Computed values

At the r2SCAN (VASP) level, O on N's site at the intrinsic stacking fault on (111) in AlN (space group F-43m) (charge +1, relative to its site in the bulk on the polar fault's lower-energy side) (remark: not checked against measurements; uncertain by about 0.02 eV from the potential step across the fault) shows a relative defect energy ΔE at a hexagonal (h) site 0.3 Å from the fault mid-plane towards the anion-polar face of 0.318 eV, a site energy at 2.2 Å from the fault center toward the cation face (hexagonal stacking) of 0.069 eV, a site energy at 2.8 Å from the fault center toward the anion face (cubic stacking) of 0.499 eV, a site energy ΔE in a cubic stacking environment, 4.7 Å from the centre of the planar defect towards the cation-terminated face of -0.003 eV and a site energy ΔE in a cubic stacking environment, 12.3 Å from the centre of the planar defect towards the cation-terminated face of 0.002 eV.
According to HSE06 on r2SCAN geometries (VASP), O_Si at the ISF on the (111) plane in carborundum (space group F-43m, no. 216) (charge state 0, relative to its bulk site) (remark: not checked against measurements) has a site energy at 0.3 Å from the fault center toward the cation face (hexagonal stacking) of -0.018 eV and a relative defect energy ΔE at a hexagonal (h) site 2.2 Å from the fault mid-plane towards the anion-polar face of 0.019 eV.
According to PBEsol on rescaled r2SCAN geometries (VASP), S on Ru's site at the intrinsic stacking fault on (111) in Ru (space group Fm-3m) (relative to its site in the bulk) (remark: not checked against measurements; the reference site may not be converged; a lower structure may be missing) has a site energy at 1.1 Å from the fault center (hexagonal stacking) of 0.445 eV, an E_site at d = 3.2 Å from the fault center (cubic layer) of 0.144 eV and an E_site at d = 5.4 Å from the fault center (cubic layer) of -0.025 eV.
At the PBEsol on rescaled r2SCAN geometries (VASP) level, P on Au's site at the intrinsic stacking fault on (111) in Au (space group Fm-3m) (relative to its site in the bulk) (remark: not checked against measurements; a lower structure may be missing) shows a site energy at 1.2 Å from the fault center (hexagonal stacking) of -0.057 eV and an E_site at d = 3.6 Å from the fault center (cubic layer) of -0.047 eV.
According to GGA-PBEsol, the Co solute atom at the (111) surface of iridium (space group Fm-3m, no. 225) (referenced to cobalt replacing a surface-layer iridium atom in the middle of the terrace, one solute per 8.1 Å of step, on unreconstructed vicinal (332) with terraces of width 12.5 Å and close-packed B steps exposing triangular microfacets) (remark: not checked against measurements) has an E_site (solute replacing Ir at the step edge) of -0.34 eV, a site energy of the solute embedded in the lower terrace in place of a top-layer iridium atom at the step foot of 0.17 eV, a relative energy of the step-bound adatom configuration (additional Ir atom taken at the bulk energy per atom) of 0.12 eV and an energy of the terrace adatom site, with the extra Ir atom at its bulk chemical potential of 0.83 eV.
According to r2SCAN (VASP), Ca_Cd at the (0001) I2 stacking fault in cadmium(II) selenide (space group P63mc, no. 186) (charge state 0, relative to its bulk site) (remark: not checked against measurements) has a site energy ΔE in a cubic stacking environment, 0.4 Å from the centre of the planar defect towards the cation-terminated face of 0.035 eV, a site energy at 3.1 Å from the fault center toward the anion face (cubic stacking) of 0.016 eV, a site energy at 4.0 Å from the fault center toward the cation face (hexagonal stacking) of 0.022 eV and a site energy at 11.1 Å from the fault center toward the cation face (hexagonal stacking) of 0.000 eV.
At the HSE06 on r2SCAN geometries (VASP) level, Sc substituting for B at the (111) coherent twin boundary in boron monophosphide (space group F-43m, no. 216) (rotation-type twin, net charge 0, vs. the equivalent bulk site) (remark: not checked against measurements; a lower structure may be missing) shows a relative defect energy ΔE at a hexagonal (h) site 1.0 Å from the fault mid-plane towards the anion-polar face of 0.074 eV and a site energy ΔE in a cubic stacking environment, 1.6 Å from the centre of the planar defect towards the cation-terminated face of -0.167 eV.